Crystal & Space group & Case & Method & Remark & Result \\
\hline
hexagonal NaO & P-62m & neutral V(Na) center (site 1 of 2), 36-atom cell & DFT-PBE & - & total magnetic moment per cell 0.999 Bohr magnetons; largest local spin magnetic moment μ_spin 0.128 Bohr magnetons \\
Co4NiPt3B4 & Amm2 & - & DFT-PBEsol & doubtful: the cell and its end members may not have kept one structure & mixing energy relative to CoNiB and CoPtB in the Fmmm structure -31.19 meV/atom \\